First-principles data

CoPt3 (space group Pm-3m), Ni substituting for Co, 1 in 8 by DFT (r2SCAN) (remark: doubtful) → net spin moment of the cell 21.83 μB
AlZn$_2$CuTe$_4$ (space group I-42m), Pb substitutional on Al, on 1 of 5 sublattice sites by DFT-LDA (remark: doubtful: the k-mesh, or the interpolation on it, may be too coarse) → net spin moment of the cell 0.211 μB, largest spin moment on one atom 0.038 μB
RuY$_6$I$_{10}$ (space group P-1), neutral Y vacancy (site 2 of 3), 34 atoms/cell by DFT (PBEsol) (remark: doubtful: the cell isn't fully relaxed) → net spin moment of the cell 1.009 μB, largest spin moment on one atom 0.140 μB
Al$_3$Ga$_3$InN$_7$ (space group R3m), neutral Al vacancy (site 1 of 3), 42 atoms/cell by SOGGA (remark: doubtful: the moment doesn't fit the electron count, so bands are partly filled on this k-mesh) → net spin moment of the cell 2.84 μB, largest spin moment on one atom 0.473 μB
GaInF$_6$ (space group R-3), Cd substitutional on In, on 1 of 4 sublattice sites by DFT (PBEsol) → net spin moment of the cell 1 μB, largest spin moment on one atom 0.165 μB
Zr3GeO8 (space group I-42m), Cu substituting for Zr (4-fold site), 1 in 12 by r2SCAN+rVV10 → net spin moment of the cell 1 μB, largest spin moment on one atom 0.662 μB
Rb$_2$Sb$_2$Al$_2$O$_7$ (space group P-3m1), Cl substitutional on O (5-fold site), on 1 of 14 sublattice sites by DFT (PBEsol) → net spin moment of the cell 1 μB
AlGaInP$_3$ (space group P1), neutral P self-interstitial, 24 atoms/cell by PBEsol+D3 (remark: doubtful) → net spin moment of the cell 0.333 μB, largest spin moment on one atom 0.048 μB
Zn$_2$IrTa (space group F-43m), Ni substitutional on Zn (next to 4 Ir and 4 Zn), on 1 of 16 sublattice sites by r2SCAN+rVV10 (remark: doubtful: the moment doesn't fit the electron count, so bands are partly filled on this k-mesh) → net spin moment of the cell 1.275 μB, largest spin moment on one atom 0.491 μB
SnCa$_3$F$_2$ (space group Cmcm), Na substitutional on Ca (4-fold site), on 1 of 12 sublattice sites by GAM (remark: doubtful: the moment doesn't fit the electron count, so bands are partly filled on this k-mesh) → net spin moment of the cell 0.830 μB, largest spin moment on one atom 0.068 μB
U$_2$SbN$_2$ (space group P-3m1), S substitutional on Sb, on 1 of 6 sublattice sites by hybrid DFT (HSE06) → net spin moment of the cell 19.44 μB, largest spin moment on one atom 1.409 μB
NiRu$_2$Ba$_3$O$_9$ (space group P-3m1), neutral Ba vacancy (site 1 of 2), 30 atoms/cell by r2SCAN-L (remark: not the ground state; doubtful: the moment doesn't fit the electron count, so bands are partly filled on this k-mesh) → net spin moment of the cell 5.586 μB, largest spin moment on one atom 1.276 μB
chalcopyrite CuGaS2 (space group I-42d), Au substituting for Ga, 12.5% Au by DFT (r2SCAN) (remark: doubtful: the moment doesn't fit the electron count, so bands are partly filled on this k-mesh) → net spin moment of the cell 0.593 μB, largest spin moment on one atom 0.046 μB
ZnCu$_2$Br$_4$ (space group P-42m), Pb substitutional on Cu, on 1 of 8 sublattice sites by DFT (PBEsol) → net spin moment of the cell 0.924 μB, largest spin moment on one atom 0.171 μB
Ga$_8$Te$_3$Se$_3$S$_2$ (space group Cm), neutral Ga vacancy (site 5 of 8), 32 atoms/cell by rVV10 (remark: doubtful) → net spin moment of the cell 0.172 μB, largest spin moment on one atom 0.030 μB
MgSeO4 (space group Pnma), Br substituting for O (site 3 of 3), 1 in 32 by DFT-LDA → net spin moment of the cell 1 μB, largest spin moment on one atom 0.409 μB
Ca$_3$Sr$_3$As$_4$P$_2$ (space group P-62m), neutral Sr vacancy, 36 atoms/cell by DD-PBE0 → net spin moment of the cell 2 μB, largest spin moment on one atom 0.105 μB
wurtzite-stannite Cu2ZnGeS4 (space group Pmn21), Bi substituting for S (site 1 of 3), 1 in 16 by DFT-LDA (remark: doubtful: the moment doesn't fit the electron count, so bands are partly filled on this k-mesh) → net spin moment of the cell 0.834 μB, largest spin moment on one atom 0.369 μB
alpha-V2O5 (space group Pmmn), Mn substituting for V, 6.25% Mn by r2SCAN+rVV10 → net spin moment of the cell 2 μB, largest spin moment on one atom 1.646 μB
Ga$_2$CaSiN$_4$ (space group I-42m), neutral N self-interstitial, 32 atoms/cell by MGGAC → net spin moment of the cell 1 μB, largest spin moment on one atom 0.443 μB
Mg2LaNbN4 (space group Pmn21), Ce substituting for La, 1 in 4 by DFT (r2SCAN) → net spin moment of the cell 1 μB, largest spin moment on one atom 0.912 μB
Sn$_3$Lu$_5$ (space group P6$_3$/mcm), Ti substitutional on Lu (8-fold site), dopant: Ti, 10% by DFT-LDA (remark: doubtful) → net spin moment of the cell 0.001 μB, largest spin moment on one atom 0.000 μB
FeVMg$_6$O$_8$ (space group P4/mmm), neutral Mg vacancy (site 3 of 3), 32 atoms/cell by DFT (r2SCAN) → net spin moment of the cell 12.56 μB, largest spin moment on one atom 3.591 μB
elpasolite-type AlNaRb$_2$F$_6$, vanadium substitutional on Al, on 1 of 4 sublattice sites by DFT (PBEsol) → net spin moment of the cell 2 μB, largest spin moment on one atom 1.798 μB